First-principles data

Ge$_{2}$Y$_{2}$S$_{5}$ (P-3m1) by rVV10 → harmonic mean of the directional hole effective masses 0.717 m0, G$_{Hill}$ 21.24 GPa, Hill-averaged Young's modulus 54.72 GPa, c$_{11}$ 101.5 GPa, c$_{12}$ 28.77 GPa